DFT results

When an ordered monolayer of the alcohol C8H18O (R-OH → RO* + ½ H2, R = octyl) on clean Co(0001) (5.44 molecules per square nanometre, with 2 in the computational cell) is calculated with BEEF-vdW on rev-vdW-DF2 geometries (remark: this kind of calculation missed its lab check; such changes were mostly too negative), the work function shift ΔΦ on coating is -1.90 eV. When an ordered monolayer of the carboxylic acid C7H6O2 (R-COOH → RCOO* + H*, R = phenyl, H* on a surface anion) on bare monoclinic HfO2(001) (3.79 molecules per nm², 2 per cell) is calculated with BEEF-vdW on rev-vdW-DF2 geometries (remark: this kind of calculation missed its lab check; such changes were mostly too negative; includes a rearrangement of the surface), the Φ_coated − Φ_uncoated (step in E_vac at zero band bending) is -2.23 eV. When an ordered monolayer of the silanetriol C6H8O3Si (O-H* + R-Si(OH)3 → O-Si(OH)2R* + H2O, R = phenyl) on hydroxyl-covered (0001) plane of α-phase Al₂O₃ with 15.3 × 10¹⁴ bridging OH groups per cm² (5.11 molecules per square nanometre, with 2 in the computational cell) is calculated with optB88-vdW on rev-vdW-DF2 geometries (remark: this kind of calculation missed its lab check; such changes were mostly too negative; the silanes aren't cross-linked), the Φ_coated − Φ_uncoated (step in E_vac at zero band bending) is 1.15 eV. When an ordered monolayer of the carboxylic acid C7H5F9O2 (R-COOH → RCOO* + ½ H2, R = 1H,1H,2H,2H-perfluorohexyl) on bare Cu(111) (2.6 molecules per nm², 1 per cell) is calculated with rev-vdW-DF2 (remark: this kind of calculation missed its lab check; such changes were mostly too negative), the work function shift ΔΦ on coating is -0.23 eV. We ran r²SCAN+rVV10 on rev-vdW-DF2 geometries on an ordered monolayer of the alkyne C14H26 (R-C≡CH → RCC* + ½ H2, R = dodecyl) on bare Ru(0001) (5.29 molecules per nm², 1 per cell) (remark: this kind of calculation missed its lab check; such changes were mostly too negative) and found that its work function shift ΔΦ on coating is -1.52 eV. We ran optB88-vdW on rev-vdW-DF2 geometries on an ordered monolayer of the thiol C8H18S (R-SH → RS* + H*, R = octyl, H* on a surface anion) on bare Cu2O(111) (4.84 molecules per nm², 3 per cell) (remark: this kind of calculation missed its lab check; such changes were mostly too negative; a non-stoichiometric surface may be more stable; the molecules pull a cation off the surface, and may etch it) and found that its Φ_coated − Φ_uncoated (step in E_vac at zero band bending) is -1.58 eV. We ran r²SCAN+rVV10 on rev-vdW-DF2 geometries on an ordered monolayer of the carboxylic acid C7H6O2 (R-COOH → RCOO* + H*, R = phenyl, H* on a surface anion) on ZrO₂(1̄11) (monoclinic, clean surface) (4.51 molecules per square nanometre, with 2 in the computational cell) (remark: this kind of calculation missed its lab check; such changes were mostly too negative) and found that its Φ_coated − Φ_uncoated (step in E_vac at zero band bending) is -1.82 eV. When an ordered monolayer of the aminosilane C15H35NOSi (O-H* + R-SiMe2(NMe2) → O-SiMe2R* + HNMe2, R = 11-hydroxyundecyl) on (0001) plane of low quartz (α-SiO₂) with a silanol number of 9.7 OH/nm² (all geminal) (1.95 molecules per square nanometre, with 2 in the computational cell) is calculated with optB88-vdW on rev-vdW-DF2 geometries (remark: this kind of calculation missed its lab check; such changes were mostly too negative), the Φ_coated − Φ_uncoated (step in E_vac at zero band bending) is -0.68 eV. When an ordered monolayer of the alkene C14H25F3 (Si-H* + R-CH=CH2 → Si-CH2CH2R*, R = 12,12,12-trifluorododecyl) on H-terminated Si(111) (one H per surface Si atom) (3.91 molecules per square nanometre, with 2 in the computational cell) is calculated with BEEF-vdW on rev-vdW-DF2 geometries (remark: this kind of calculation missed its lab check; such changes were mostly too negative), the Φ_coated − Φ_uncoated (step in E_vac at zero band bending) is 0.38 eV. When an ordered monolayer of the amine C6H7N (R-NH2 → RNH2*, R = phenyl) on adsorbate-free TiN(100) (3.74 molecules per square nanometre, with 1 in the computational cell) is calculated with optB88-vdW on rev-vdW-DF2 geometries (remark: this kind of calculation missed its lab check; such changes were mostly too negative; noisy by about 0.05 eV), the work function shift ΔΦ on coating is -1.02 eV. We ran r²SCAN+rVV10 on rev-vdW-DF2 geometries on an ordered monolayer of the sulfonic acid C12H26O3S (R-SO3H → RSO3* + ½ H2, R = dodecyl) on bare W(110) (4.72 molecules per nm², 1 per cell) (remark: this kind of calculation missed its lab check; such changes were mostly too negative) and found that its work function shift ΔΦ on coating is -3.59 eV. We ran BEEF-vdW on rev-vdW-DF2 geometries on an ordered monolayer of the thiol C18H38S (R-SH → RS* + H*, R = octadecyl, H* on a surface anion) on pristine (101) face of TiO₂ in the anatase structure (3.45 molecules per square nanometre, with 2 in the computational cell) (remark: this kind of calculation missed its lab check; such changes were mostly too negative; protons moved, so the layer isn't quite the equation's product) and found that its Φ_coated − Φ_uncoated (step in E_vac at zero band bending) is -1.70 eV. When an ordered monolayer of the sulfonic acid C10H5F17O3S (R-SO3H → RSO3* + H*, R = 1H,1H,2H,2H-perfluorodecyl, H* on a surface anion) on WO₃(001) (monoclinic, clean surface) (3.69 molecules per square nanometre, with 2 in the computational cell) is calculated with r²SCAN+rVV10 on rev-vdW-DF2 geometries (remark: this kind of calculation missed its lab check; such changes were mostly too negative; protons moved, so the layer isn't quite the equation's product), the Φ_coated − Φ_uncoated (step in E_vac at zero band bending) is 0.16 eV. When an ordered monolayer of the carboxylic acid C5H10O2 (R-COOH → RCOO* + ½ H2, R = butyl) on clean Au(111) (4.58 molecules per square nanometre, with 1 in the computational cell) is calculated with optB88-vdW on rev-vdW-DF2 geometries (remark: this kind of calculation missed its lab check; such changes were mostly too negative; noisy by about 0.05 eV; without the herringbone reconstruction), the work function shift ΔΦ on coating is -0.84 eV. When an ordered monolayer of the thiol C12H26S (R-SH → RS* + ½ H2, R = dodecyl) on clean Mo(110) (4.77 molecules per square nanometre, with 1 in the computational cell) is calculated with rev-vdW-DF2 (remark: this kind of calculation missed its lab check; such changes were mostly too negative), the work function shift ΔΦ on coating is -2.04 eV. When an ordered monolayer of the aminosilane C12H29NSi (O-H* + R-SiMe2(NMe2) → O-SiMe2R* + HNMe2, R = octyl) on β-Si₃N₄(0001) surface with 6.0 OH/nm² and 6.0 NH/nm² (2 molecules per square nanometre, with 1 in the computational cell) is calculated with r²SCAN+rVV10 on rev-vdW-DF2 geometries (remark: this kind of calculation missed its lab check; such changes were mostly too negative), the Φ_coated − Φ_uncoated (step in E_vac at zero band bending) is -1.09 eV.